- initially bare Mo(100), then modified (added N: 7.6 per nm²), recoil ejection of Mo from the surface, kick along the outward normal to the Mo atom, which has 9 Mo-Mo and 4 Mo-N bonds to the surface and lies 0.35 Å below the highest atom, 0.79 nm² cell at 0 K, one trajectory after a recoil of 7.991 eV: r²SCAN molecular dynamics backward pull on the Mo atom 155.66 fs into the trajectory 0.43 eV/Å, backward pull on the Mo atom 197.76 fs into the trajectory 0.24 eV/Å